Computed values

crystal, space group, system, method, remark, result, observed
Ta4W, R-3m, -, AM05, -, DOS near EF (about ±0.2 eV) 1.061 states/eV per atom, -
Ag2Te, P2_12_12_1, -, PBEsol, -, calculated bandgap energy 0.00 eV, Ag2Te (P21/c): band gap 0.01 eV
HgSb2S4, C2/m, -, r²SCAN, -, V/N 26.0 Å³/atom, -
Au10ZnAg, C2/m, -, HSE06, -, DOS near EF (about ±0.4 eV) 0.236 states/eV per atom; excess enthalpy over a mechanical mixture of Cmmm Au5Ag and Cmmm Au5Zn -1.687 meV atom⁻¹, -
BaAgGaSn2, I4mm, -, WC, -, V/N 26.1 Å³/atom, -
Na2Hf2O5, C2/m, +1.5% uniaxial strain along [100], HSE06, -, calculated lowest direct bandgap 5.057 eV, -
ZrCu2Si2, I4/mmm, -, r²SCAN, -, V/N 14.2 Å³/atom, -
ZrTiC2, P-3m1, -, AM05, -, formation energy -0.74 eV atom⁻¹, -
B8 BaO, -, +1.2% uniaxial strain along [1-100], r²SCAN, -, mean strain normal to the load axis -0.374 %, -
MnS2, R-3m, +2.4% biaxial strain in the (0001) plane, r²SCAN, -, maximum spin magnetic moment on a single atom 3.204 Bohr magnetons, "unstrained MnS2 (pyrite, Pa-3): ordered moment 5 μB (for Mn)"
Y3FeNi2, P4/mmm, -, HSE06, without LO-TO splitting, highest-frequency Γ mode without LO–TO splitting 207 cm-1, -
CaGa2SiP4, I-42m, -, r²SCAN, doubtful, static dielectric constant 12.9, -
LaZrSi, P4/nmm, -, HSE06, -, calculated bandgap energy 0.00 eV, -
ThCr2Si2-type GdIr2Si2, -, +2% biaxial strain in the (001) plane, PET-OMat-S (machine-learned potential), -, highest Γ-point phonon frequency of the simulation cell 460.6 cm-1; strain-induced change in total energy 13.89 meV atom⁻¹; half-trace of the in-plane stress tensor (compression negative) 6.364 GPa, -
Ca3AlO, Pm-3m, -1% uniaxial strain along [110], LDA, "doubtful: the k-mesh, or the interpolation on it, may be too coarse; without LO-TO splitting", highest-frequency Γ mode without LO–TO splitting 317 cm-1, -
Ga4Al4TeSe7, P3m1, -1% uniaxial strain along [11-20], r2SCAN+D3(BJ), -, a 3.787 angstrom; lattice constant c 32.75 angstrom; calculated density 4.383 g/cm³; ⟨dNN⟩ 2.458 angstrom; minimum distance from Ga to its nearest neighbors 2.418 angstrom; first-shell Ga bond distance (max.) 2.585 angstrom, -
MoCuAl4, I4/mmm, -, HSE06, -, DOS near EF (about ±0.2 eV) 0.131 states/eV per atom, -
InGaNBi, P3m1, -, r²SCAN, -, formation energy 0.14 eV atom⁻¹, -
HgZnSe2, Pna2_1, -, r²SCAN, -, hole conductivity effective mass (directional harmonic mean) 0.152 m₀; highest Γ-point phonon frequency of the simulation cell 213.3 cm-1, -
Sc3AlN4, I4/mmm, "+1% biaxial strain in the (001) plane, other dimensions held", vdW-DF-cx, -, calculated lowest direct bandgap 0.346 eV, -
RuCu, P4mm, -, PBEsol, -, "wavenumber of the lowest-lying optical phonon at the Brillouin zone centre (negative if imaginary) 89.68 cm-1; ρab (phonon-limited, 300 K) 16.14 μΩ cm; c-axis resistivity due to electron-phonon scattering at 300 K 60.98 μΩ cm; electron-phonon interaction constant lambda 0.870; electron mean free path λ (300 K) 4.085 nm", -
Pb2BiNbO6, P4/mmm, -, PET-OMat-S (machine-learned potential), -, V/N 15.8 Å³/atom, -
BaSr5SSe3Te2, Cm, -1.6% uniaxial strain along [100], SevenNet-0 (machine-learned potential), -, wavenumber of the lowest-lying optical phonon at the Brillouin zone centre (negative if imaginary) 39.92 cm-1, -
HgAlSeI, P3m1, -, WC, -, electron effective mass m* 0.21 m₀, -